Simulation summary

We ran r2SCAN with semicore states on an In atom (bonded to 4 O at 2.05 to 2.10 Å) in underdense amorphous InGaZnO4 of density 4.75 g/cm³ (defect-free, quenched sample 8) (remark: such values missed their lab check, which had only other elements; a learned potential made the glass; the sign means little, as η is near 1) and found that its ¹¹⁵In NQCC (C_Q) is 154 MHz.